DFT results

[GAM] monoclinic Au5Pd7(100) in C2/m, 12.8 Å film (remark: doubtful: it includes the strain energy of another functional's geometry): surface energy = 0.89 J/m2